First-principles data

Q: What does r²SCAN give for the (100) surface of PtCu3 (I4/mmm) (5.6 Å film)?
A: The average DOS within approximately ±0.2 eV of the Fermi level is 0.343 states/eV per atom.

Task: estimate the LDA result for In substituting for Si in Y4SiAsS2 (P2/m) (1 in 4) (remark: doubtful: it includes the strain energy of another functional's geometry).
Answer: substitutional energy 1.48 eV